DFT (LDA) gives a two-dimensional structure of HfSTe [P3m1] (3 monolayers) (remark: doubtful) a work function of 5.17 eV. DFT-PBEsol predicts that Pd-site Ni (NiPd) (next to 4 Au and 8 Pd) in MgPd₆Au [P4/mmm] (1 of 24 replaced) has a density of states within about 0.4 eV of the Fermi level of 0.916 states/eV per atom, a spin polarisation near the Fermi level of -6.80 %, a net spin moment of the cell of 1.319 μB and a largest spin moment on one atom of 0.524 μB. EAM (force field) gives Al₃Ag [Pm3̄m] a volume of 16.7 Å³/atom. HSE06@PBE gives the (010) surface of SnGeO4 [Cmmm] (13.1 Å film) a theoretical smallest direct gap of 2.608 eV. PBE+D3(BJ) gives Sb₄SeTe₅ [P2/m] a volume of 30.6 Å³/atom. DFT-PBEsol predicts that a beta-Ge₃N₄(0001) slab [P6₃/m] (6.2 Å thick film) has an electron affinity of 5.04 eV. PET-OMat-S (machine-learned potential) gives Ir-site Hf (HfIr) in IrO₂ [P4₂/mnm] (1 of 8 replaced) a substitution energy of -7.38 eV. DFT-PBEsol gives hexagonal GeO₂ a lattice constant a of 4.980 Å, a lattice constant c of 5.717 Å and a density of 4.245 g/cm³. Experimentally, GeO2 (P3121) has a = 4.987, c = 5.652 Å (α-quartz type, 299 K) and a density of 4.2797 g/cm³ (α-quartz type, 299 K, X-ray density). PET-OMat-S+D3(BJ) (machine-learned potential) gives Ti₂N₂ClBr [R3m] (remark: without LO-TO splitting) a top optical phonon of 605 cm-1. DFT-PBEsol predicts that Hf₂ZrSnSi₄O₁₆ [P4̄m2] has a volume of 10.8 Å³/atom. DFT-PBE gives a TiWN₂(112̄0) slab [P6̄m2] (5.7 Å thick film) a work function of 4.19 eV. r2SCAN+D3(BJ) predicts that a neutral Ga-on-Se antisite (GaSe) (site 2 of 2) in Ga₂SeS [P3m1] (32 atoms per supercell, pure elements as reference) (remark: doubtful: it includes the strain energy of another functional's geometry) has a defect formation energy of 3.45 eV.